According to r2SCAN on r2SCAN+rVV10 geometries, a free-standing wurtzite (P6_3mc) GaN(0001) slab with 7 cation layers (2×2 supercell, 3 × (OH⁻ on the +P face, H⁺ on the −P face), 1 Sc_Ga per 35 Å² cell in the outermost +P cation layer) (remark: the same calculation in r2SCAN+rVV10 missed its lab check) has an E_seg relative to the middle of the film (negative means favorable) of -2.001 eV per Sc.